First-principles data

Formula  Space group  Case  Method  Remark  Result
ZrSiO4  I41/amd  La on Zr's site, charge 0, spin 1/2, about C1 symmetry, nucleus: La with 8 O at 2.32 to 2.48 Å, part of the defect, 4.87 Å from the atom with the most spin  r²SCAN on HSE06 geometries  the defect's images may have set the spin's place  Voronoi atomic spin population ρ 0.005 electrons
hexagonal La2O3  P-3m1  Ti on La's site, charge 0, spin 1/2, about Cs symmetry, nucleus: La with 7 O at 2.34 to 2.77 Å, 3.44 Å from the atom with the most spin  DFT-HSE06  -  Voronoi atomic spin population ρ 0.004 electrons; d-orbital spin population in the atom's PAW sphere 0.002 electrons; f-orbital spin population in the atom's PAW sphere 0.002 electrons
c-silicon  -  As at a substitutional site next to Se at a substitutional site (As_Si–Se_Si), charge 0, spin 1/2, about C3v symmetry, nucleus: Si with 4 Si at 2.36 Å, 5.81 Å from the atom with the most spin, mean of 6 alike  r²SCAN on HSE06 geometries  probably depends on the cell's size  Voronoi atomic spin population ρ 0.008 electrons
rutile TiO2  P42/mnm  Ag on Ti's site, charge -2, spin 1/2, about C2h symmetry, nucleus: O with 2 Ti at 1.81 to 1.85 Å and 1 Ag at 2.30 Å, 2.3 Å from the atom with the most spin, mean of 2 alike  r²SCAN on HSE06 geometries  -  Voronoi atomic spin population ρ 0.025 electrons
monoclinic ZrO2  P21/c  C on O's site next to Nb on Zr's site, charge 0, spin 1/2, on the O site with 4 Zr at a mean 2.21 Å, about C1 symmetry, nucleus: C with 1 Nb at 2.01 Å and 3 Zr at 2.27 to 2.38 Å, part of the defect and with the most spin  r²SCAN on HSE06 geometries  this charge is never the stable one  Voronoi atomic spin population ρ 0.681 electrons
monoclinic HfO2  P21/c  C on O's site next to Sn on Hf's site, charge +1, spin 1/2, on the O site with 3 Hf at a mean 2.08 Å, about C1 symmetry, nucleus: Sn with 5 O at 2.06 to 2.19 Å and 1 C at 2.14 Å, part of the defect, 2.14 Å from the atom with the most spin  r²SCAN on HSE06 geometries  this charge is never the stable one  Voronoi atomic spin population ρ -0.008 electrons
alpha-Al2O3  R-3c  C on O's site next to Hf on Al's site, charge 0, spin 1/2, about C1 symmetry, nucleus: Hf with 5 O at 1.99 to 2.15 Å and 1 C at 2.05 Å, part of the defect, 2.05 Å from the atom with the most spin  PBEsol on HSE06 geometries  -  Voronoi atomic spin population ρ 0.069 electrons
4H-silicon carbide  -  Mg substitutional on Si next to a C self-interstitial (Mg_Si–C_i), 4H polytype, charge +1, spin 1/2, on the quasi-cubic site of Si, about Cs symmetry, nucleus: C with 4 Si at 1.87 to 1.90 Å, 4.27 Å from the atom with the most spin, mean of 2 alike  r²SCAN on HSE06 geometries  -  Voronoi atomic spin population ρ 0.016 electrons